DFT results

Hf2 W7 in No. 164, -3% biaxial strain in the (0001) plane, other dimensions held by r2SCAN => mean distance to the nearest neighbour 2.702 Å, shortest distance from Hf to its first shell of neighbours 2.714 Å, longest distance from Hf to its first shell of neighbours 3.155 Å
Ca2 Cd1 Mg1 P4 Sr2 in No. 8, +2% uniaxial strain along [100], other dimensions held by r2SCAN => mean distance to the nearest neighbour 2.766 Å, shortest distance from Sr to its first shell of neighbours 3.080 Å, longest distance from Sr to its first shell of neighbours 3.266 Å
ZrPd2Cu in I4/mmm, -4.5% biaxial strain in the (110) plane, other dimensions held by r2SCAN => mean distance to the nearest neighbour 2.689 Å, shortest distance from Zr to its first shell of neighbours 2.689 Å, longest distance from Zr to its first shell of neighbours 2.816 Å
Mo1 Re1 S6 Ti1 in No. 8, +3.6% uniaxial strain along [100], other dimensions held by r2SCAN+D3(BJ) => mean distance to the nearest neighbour 2.392 Å, shortest distance from Mo to its first shell of neighbours 2.403 Å, longest distance from Mo to its first shell of neighbours 2.407 Å
La1 Rb1 S2 in No. 194, on the lattice of RbYbS2 by PBEsol => mean distance to the nearest neighbour 2.877 Å, mean distance from the La site to its 6 nearest neighbours 2.791 Å
orthorhombic Sb2Se3 in No. 62, +4.5% shear strain between [001] and [010] by HSE06+D3 => mean distance to the nearest neighbour 2.619 Å, shortest distance from Se to its first shell of neighbours 2.581 Å, longest distance from Se to its first shell of neighbours 2.790 Å
HfTiNi2Si2 in R3m, -1.5% biaxial strain in the (0001) plane, other dimensions held by HSE06 => mean distance to the nearest neighbour 2.370 Å, shortest distance from Ti to its first shell of neighbours 2.355 Å, longest distance from Ti to its first shell of neighbours 2.393 Å
HfZrIr2Co2Cd2 in P-4m2, on the lattice of HfZrIr2Co2In2 by PBEsol => mean distance to the nearest neighbour 2.744 Å, mean distance from the Cd site to its 8 nearest neighbours 2.748 Å
Co3PtCu2 in Amm2, on the lattice of Co3NiCu2 by PBEsol => mean distance to the nearest neighbour 2.393 Å, mean distance from the Pt site to its 12 nearest neighbours 2.515 Å
In4NAs3 in P3m1, +3% uniaxial strain along [0001], other dimensions held by r2SCAN => mean distance to the nearest neighbour 2.481 Å, shortest distance from N to its first shell of neighbours 2.187 Å, longest distance from N to its first shell of neighbours 2.444 Å
Cu3Au-type PtNi3, +3.6% shear strain between [110] and [001] by r2SCAN => mean distance to the nearest neighbour 2.530 Å, shortest distance from Pt to its first shell of neighbours 2.530 Å, longest distance from Pt to its first shell of neighbours 2.595 Å
Cu1 Sb2 Te4 in No. 156, on the lattice of Sb2AgTe4 by r2SCAN+rVV10 => mean distance to the nearest neighbour 2.812 Å, mean distance from the Cu site to its 4 nearest neighbours 2.556 Å
Al1 Pt1 Sr2 in No. 160, +2.4% biaxial strain in the (0001) plane, other dimensions held by r2SCAN => mean distance to the nearest neighbour 2.938 Å, shortest distance from Al to its first shell of neighbours 2.563 Å, longest distance from Al to its first shell of neighbours 2.563 Å
Al1 Fe2 Rh2 Si1 Ti2 in No. 115, on the lattice of Ti2Fe2Rh2GaAl by PBEsol => mean distance to the nearest neighbour 2.541 Å, mean distance from the Si site to its 8 nearest neighbours 2.537 Å
Ca3PClBr2 in P4/mmm, on the lattice of Ca3AsClBr2 by HSE06 => mean distance to the nearest neighbour 2.925 Å, mean distance from the P site to its 6 nearest neighbours 2.944 Å
Ti3Au in P4/mmm, on the lattice of Zr3Au by r2SCAN => mean distance to the nearest neighbour 3.063 Å, mean distance from the Ti site to its 12 nearest neighbours 3.138 Å